* CaAl2C2 (space group P-3m1), -3.6% biaxial strain in the (0001) plane: PBE0 calculated band gap Eg 2.3 eV
* C3 Si2 Zr1 (space group Imm2): PET-OMat-S (machine-learned potential) Voigt–Reuss–Hill shear modulus 76.05 GPa, Hill Young's modulus EH 199.5 GPa, Poisson's ratio (Voigt–Reuss–Hill average) 0.311, longitudinal sound speed in the polycrystalline material 8.198 km s⁻¹, shear sound speed (polycrystalline) 4.290 km s⁻¹, θD from the mean sound velocity 619.2 K
* Al1 Cs1 H2 (space group Cmcm): r2SCAN meta-GGA average volume per atom 24 Å³ per atom
* Al1 N5 Sc4 (space group Immm): PET-OMAD-S (machine-learned potential) (remark: without LO-TO splitting) highest Γ-point phonon frequency 696 1/cm
* Cd1 Hg2 Te5 Zn2 (space group Imm2): Stillinger-Weber (force field) Voigt–Reuss–Hill shear modulus 17.61 GPa, Hill Young's modulus EH 46.91 GPa, Poisson's ratio (Voigt–Reuss–Hill average) 0.332, longitudinal sound speed in the polycrystalline material 3.219 km s⁻¹, shear sound speed (polycrystalline) 1.614 km s⁻¹, θD from the mean sound velocity 170.7 K
* Ag4 S3 Se3 Zr2 (space group Cm): r2SCAN meta-GGA mh* (harmonic average over directions) 0.683 m0
* As1 Ga1 In3 P3 (space group R3m): r2SCAN meta-GGA (remark: doubtful) c-axis lattice thermal conductivity at 300 K 17.52 W/m-K
* Cd1 Mg3 S1 Te3 (space group R3m): MS0 ΔHf -0.9 eV per atom
* Al2 In1 N1 P2 (space group Imm2), +3% biaxial strain in (001), no Poisson relaxation: DFT (PBEsol) calculated band gap Eg 0.7 eV
* ZrGe2O6 (space group P-31m): r2SCAN meta-GGA (remark: doubtful) electron effective mass 0.89 m0
* Ba1 O6 Rh1 Sb1 (space group P312): HISS calculated band gap Eg 2.4 eV
* Cd1 O3 Sr2 (space group Immm): GW (G0W0 from r2SCAN) calculated band gap Eg 3.3 eV